Calculated properties

Cu2P8Se3Br2 in Pbcm
functional: r2SCAN+rVV10
theoretical direct gap E_g^dir: 1.50 eV

Mn2ZrSnO6 in R3
functional: DFT-HSE06
theoretical direct gap E_g^dir: 3.83 eV
theoretical SOC-corrected band gap: 3.71 eV

SrV4O9 in P4/n
functional: DFT-HSE06
theoretical direct gap E_g^dir: 3.99 eV

Rb2VCl6 in Immm
functional: DFT-HSE06
theoretical direct gap E_g^dir: 2.32 eV